DFT results

## La2SiO5 in P21/c, Lu substituting for La (8-fold site), 1 in 8
LDA results
remark: doubtful: it includes the strain energy of another functional's geometry
substitution energy: 0.60 eV

## BaZnGe in P6_3/mmc, (11-20) surface plane, 8.8 Å film
r²SCAN results
electron affinity: 2.75 eV

## Na4SnSe4 in P-42_1c, (001) surface plane, 14.5 Å film
WC results
electron affinity: 4.08 eV

## ZrTa4C5 in I4/mmm, neutral point defect V_Ta (site 1 of 2), 50-atom cell, from the pure elements
r2SCAN-L results
remark: doubtful: it includes the strain energy of another functional's geometry
formation energy: 3.78 eV

## Nb2MoSi2 in P4/mbm, neutral C interstitial, 30-atom cell, from the pure elements
r²SCAN results
formation energy: 0.72 eV

## Sc2Se in P-3m1, P substituting for Se, 1 in 9
MACE-MPA-0 (machine-learned potential) results
substitution energy: 0.25 eV

## MgTiAuAg in F-43m, (110) surface plane, 6.8 Å film
HSE results
density of states within about 0.2 eV of the Fermi level: 0.649 states/eV per atom

## CdSnCl6 in R-3
GGA-PBEsol results
formation energy: -1.01 eV/atom

## Cs2Se (caesium selenide), (010)-oriented film, about 10 Å thick, with K for the outermost Cs
MS-B86bl results
calculated smallest direct gap: 2.194 eV

## chalcopyrite copper aluminium diselenide, point defect Pd_Al, 1 in 10
HSE results
calculated widest gap near the Fermi level: 1.252 eV
experiment: undoped CuAlSe2 (chalcopyrite, I-42d): band gap 2.67 eV (298 K)

## ScBi4SbTe9 in Cm
SevenNet-l3i5+D3(BJ) (machine-learned potential) results
formation energy: -0.38 eV/atom

## rock-salt hafnium mononitride, point defect Mg_Hf, 1 in 27
HSE results
density of states within about 0.4 eV of the Fermi level: 0.222 states/eV per atom